{"formula": "2H-WS2", "sg": "P63/mmc", "case": "Mn on W's site", "xc": "r2SCAN+rVV10 with HSE06 band edges", "remark": "this method missed its lab check on levels", "no-phonon line energy for hole trapping by the defect in charge state -1 [eV]": 0.90, "relaxation energy for hole capture in charge state -1 [eV]": 0.06, "FWHM at 300 K of the luminescence from hole capture by a centre of charge -1 [eV]": 0.13}
{"formula": "amorphous form of In2O3", "case": "O atom (bonded to 3 In; 2.82 Å from the defect) at interstitial H (charge -1; as H on metal; nearest metals In at 1.8 Å, In at 2.0 Å, In at 3.1 Å, In at 3.4 Å and In at 3.4 Å)", "xc": "LAK on r2SCAN geometries", "remark": "such values missed their lab check; a learned potential made the glass; usually not the lowest form at this charge; includes a lasting rearrangement of the glass", "¹⁷O quadrupolar coupling constant C_Q [MHz]": 4.08}
{"formula": "cubic O3Y2", "sg": "Ia-3", "case": "point defect V_O, μ_tot(q = +2) = 0 μB, μ_tot(q = +1) = 1 μB", "xc": "r²SCAN", "remark": "the host also self-traps holes; such values missed their lab check", "FWHM at 0 K of the luminescence from hole capture by a centre of charge +1 [eV]": 0.47}
{"formula": "gas-phase ligand exchange Ru(EtCp)(dmpd) + Al(CH3)3 → Ru(dmpd)(CH3) + Al(EtCp)(CH3)2", "case": "dmpd: 2,4-dimethylpentadienyl", "xc": "ωB97M-V//ωB97X-D3(BJ)", "remark": "not checked against measurements", "enthalpy change at 298 K from the separated reactants to the singlet activated complex of step 1 of 2 [kJ/mol]": 124.1}